{"formula": "rhombohedral iron sesquioxide", "sg": "R-3c", "case": "(0001) biaxial strain, ε = -4.5%", "xc": "rigid-ion Morse (force field)", "energy relative to the unstrained cell [meV/atom]": 52.55, "mean in-plane stress, positive in tension [GPa]": -20.71}
{"formula": "tetragonal ordered SrHf0.5Zr0.5O3", "sg": "I4/m", "case": "(110) biaxial strain, ε = -2%", "xc": "GGA-PBE", "energy relative to the unstrained cell [meV/atom]": 13.33, "mean in-plane stress, positive in tension [GPa]": -7.691}
{"formula": "trigonal titanium(IV) oxide", "sg": "P3221", "case": "(0001) biaxial strain, ε = +0.8%", "xc": "GFN1-xTB (tight binding)", "energy relative to the unstrained cell [meV/atom]": 0.399, "mean in-plane stress, positive in tension [GPa]": 0.474}
{"formula": "double perovskite strontium magnesium molybdenum oxide", "sg": "I4/m", "case": "[100] axis strained by +2.4%, remaining dimensions unchanged", "xc": "r2SCAN+D3(BJ)", "energy relative to the unstrained cell [meV/atom]": 5.441, "uniaxial stress, positive in tension [GPa]": 5.810}
{"formula": "Rb2AgInCl6 double perovskite", "case": "(001) biaxial strain, ε = -1.5%", "xc": "PET-OMat-S+D3(BJ) (machine-learned potential)", "energy relative to the unstrained cell [meV/atom]": 2.330, "mean in-plane stress, positive in tension [GPa]": -0.931}
{"formula": "LiH", "sg": "Fm-3m", "case": "-1.2% biaxial strain in the (111) plane", "xc": "PBE+D2", "energy relative to the unstrained cell [meV/atom]": 0.989, "mean in-plane stress, positive in tension [GPa]": -1.936}
{"formula": "ordered Hf0.8Zr0.2S2", "case": "nanosheet, uniaxially strained in-plane by +1%, normal to a shortest lattice vector", "xc": "PET-MAD-S 1.6 (machine-learned potential)", "energy relative to the unstrained cell [meV/atom]": 0.866, "uniaxial stress, positive in tension [N/m]": 0.710}
{"formula": "tetragonal ordered Hf0.25Zr0.75O2", "sg": "P-4m2", "case": "[001] axis strained by -2.4%, remaining dimensions unchanged", "xc": "GGA-PBEsol", "energy relative to the unstrained cell [meV/atom]": 7.331, "uniaxial stress, positive in tension [GPa]": -8.807}